compound & case & theory & remark & initial-state O 1s binding-energy shift (relative to its element's mean in the defect-free film) [eV] & initial-state O 1s binding-energy shift (relative to the same atom without the defect) [eV] \\
\hline
amorphous InGaZnO4 & O atom (bonded to 1 In and 2 Zn; 3.01 Å from the defect) at an O vacancy (charge 0; the missing O was bonded to 2 In, 1 Ga and 1 Zn; nearest metals Ga at 1.4 Å, In at 2.0 Å, Zn at 2.5 Å, In at 2.7 Å and Zn at 3.2 Å) & r2SCAN meta-GGA & not checked against measurements; a learned potential made the glass; with the core hole its sign may differ & -0.39 & 0.29 \\